DFT results

HSE06 predicts that Pb12Bi2Se15 [Cmcm] has a calculated direct gap E_g^dir of 0.62 eV.

r²SCAN predicts that TlYTe4 (001) [I4/mcm, no. 140] (remark: may be polar) has a surface energy of 0.33 J/m2.

r²SCAN+rVV10 predicts that Ba3SnS [Cmcm, no. 63] has a mass per unit volume of 4.63 g/cc, a cohesive energy per atom of 3.99 eV/atom and a N(E_F) of 0.223 per eV per atom.

r²SCAN predicts that ordered CsRb1.5K0.5TaO4 [R3, no. 146] has a mass per unit volume of 4.60 g/cc, an E_hull (compound itself excluded from the hull) of 30 meV/atom and a cohesive energy per atom of 5.09 eV/atom.

PBEsol predicts that LiTiZn2 [Fm-3m, no. 225] has a mass per unit volume of 5.42 g/cc and a N(E_F) of 0.54 per eV per atom.

r²SCAN+rVV10 gives KIn4(PF6)4Br [I4] (temperature: 300, phases: crystal) an AIMD crystal volume at 300 K of 16.52 Å³/atom.

r²SCAN gives chalcopyrite LiInTe2 [I-42d] a mass per unit volume of 4.69 g/cc, an E_hull (compound itself excluded from the hull) of -39 meV/atom and a cohesive energy per atom of 2.91 eV/atom. As measured, LiInTe2 (I-42d) has a density of 4.87 g/cm³ (tetragonal).

r²SCAN predicts that W2AlSi3 [P4mm, no. 99] has a magnetic moment of 0.00 μB per atom.

r²SCAN predicts that Ni3Zr4S8 [P3m1, no. 156] has a magnetic moment of 0.00 μB per atom.

HSE06 gives Hf2Ta2O9 [P2/m, no. 10] (temperature: 300, grain: 20) a κ_ph at 300 K along the most thermally conductive direction, from the BTE at the HSE06 level of 15.47 W/m·K, a directionally averaged lattice thermal conductivity κ_L of the isotopically pure crystal at 300 K from the HSE06 phonon BTE of 11.23 W/m·K, a τ_4ph⁻¹/τ_tot⁻¹ for heat-carrying phonons at T = 300 K (HSE06, Boltzmann equation) of 8.0 %, a phonon MFP at 50% of cumulative κ_L at 300 K from the HSE06 Boltzmann transport equation of 21.7 nm, a lattice thermal conductivity κ_a at 300 K (Boltzmann transport, HSE06 hybrid functional) of 15.47 W/m·K and a HSE06 phonon thermal conductivity in the b direction at 300 K from Boltzmann transport theory of 12.79 W/m·K.

r²SCANh predicts that Bi2O3 (bismuth sesquioxide) [P-42_1c, no. 114] (remark: without LO-TO splitting) has a highest Γ-point phonon frequency of 654 cm-1.

HSE06 gives CsMgH3 [P6_3/mmc, no. 194] a calculated direct gap E_g^dir of 4.02 eV.

DD-r²SCANH with spin-orbit coupling predicts that 1T-platinum disulphide has an E_g^dir − E_g (DD-r2SCANH) of 0.49 eV.

Boltzmann equation in PET-OMat, on a structure that the potential relaxed and DFT didn't predicts that KVO2 [R-3m, no. 166] (temperature: 300) has an off-diagonal share of the lattice thermal conductivity at 300 K in an MLIP-based BTE calculation of 6.30 %, a 4-phonon scattering normalised by total scattering for heat-transporting modes at 300 K (phonon Boltzmann equation, MLFF) of 8.0 %, a phonon mean free path at which the normalized cumulative κ_L reaches 0.5 (BTE with an MLFF, T = 300 K) of 5.5 nm, a κ_ph(300 K) along a from Boltzmann transport with a machine-learned force field of 5.86 W/m·K, a BTE-calculated LTC along the b axis at 300 K using a machine-learning force field (MLFF) of 5.86 W/m·K and a phonon thermal conductivity along the c axis at 300 K from the BTE with an ML potential of 4.58 W/m·K.

r²SCAN+rVV10 gives Mg2PdAgGeSb [I2_12_12_1, no. 24] a volume of 20.2 Å³/atom.

r²SCAN's bands fitted to HSE06's (with spin-orbit coupling) gives OsTe2 [Pa-3] (temperature: 600, bands: hse06, doping: 21) an E_g used (HSE06+SOC, < 0 for band overlap) of 0.32 eV.

r²SCAN gives CaRh2As2 [I4/mmm, no. 139] (spin-orbit: if heavy) a logarithmic average phonon frequency ω_log in r2SCAN, including any spin-orbit correction of 8.8 meV, a clean-limit λ_L (r2SCAN, SOC-corrected where applicable) of 103 nm, a ξ_0 (clean limit, r2SCAN + any SOC correction) of 73 nm, a r2SCAN Fermi-surface spread of the superconducting gap Δ_k, including any spin-orbit correction of 72 % and a product λ⟨ω²⟩ of EPC constant and mean square phonon frequency in r2SCAN, with any SOC correction of 123 meV².

r²SCAN predicts that CsSrAsO3 [P2_1/c, no. 14] has a formation energy from the elements of -2.18 eV/atom.

r²SCANh predicts that Tl2Mo4O13 [P63] has a volume of 17.5 Å³/atom.

HSE06 predicts that CsGa2SbTe2 [P-4m2] has a calculated direct gap E_g^dir of 0.97 eV and a calculated E_g^SOC of 0.74 eV.

r²SCAN0 predicts that NaHoF4 (sodium holmium tetrafluoride) [I4/mcm, no. 140] has a volume of 12.8 Å³/atom.

r²SCAN predicts that Sc2Mg3Ga6Al9 [R-3m, no. 166] has a mass per unit volume of 4.00 g/cc, an E_hull (compound itself excluded from the hull) of 68 meV/atom, a cohesive energy per atom of 3.32 eV/atom and a N(E_F) of 0.34 per eV per atom.

r²SCAN+U predicts that BaCo(SO4)2 [R-3] (remark: the magnetic order is undecided) has a maximum atomic magnetic moment μ_max of 2.66 μB, a magnetization of 0.23 T and a ferromagnetic stabilization energy relative to the lowest competing magnetic order of 0.0 meV per magnetic atom.

r²SCANh gives InNbO3 [R-3, no. 148] a formation energy from the elements of -2.30 eV/atom.

PBEsol gives CoCuAl3 [P3m1] a resistivity of a square wire of width 8 nm at 300 K of 22.8 uOhm cm.

r²SCAN gives PaSn4 [P4/mmm, no. 123] a mass per unit volume of 9.04 g/cc, a cohesive energy per atom of 4.06 eV/atom and a N(E_F) of 0.694 per eV per atom.

r²SCAN gives Sc3CdO [Pm-3m, no. 221] a mass per unit volume of 5.05 g/cc, an E_hull (compound itself excluded from the hull) of -66 meV/atom, a cohesive energy per atom of 4.72 eV/atom and a N(E_F) of 0.45 per eV per atom.

r²SCAN predicts that NdPt2B2C [I4/mmm, no. 139] has a volume of 13.2 Å³/atom.

HSE06 predicts that CsTlBr3 [Fm-3m] has a calculated bandgap energy of 0.68 eV.

r²SCAN, harmonic gives Ta5Nb4Ni28 [C2/m, no. 12] a maximum Γ-point phonon frequency ω_max (r²SCAN, no non-analytic term correction) of 260 cm-1 and an upper limit of the r2SCAN phonon spectrum of 267 cm-1.

HSE06 gives 4H-zinc monosulfide a calculated direct gap E_g^dir of 3.41 eV. In experiments on it, the band gap is 3.85 eV (4H).

r²SCAN predicts that ordered Ge0.75Si0.25O2 [P3_221, no. 154] has a modulus of rigidity of 31 GPa and a Young's modulus (Y) of 75 GPa.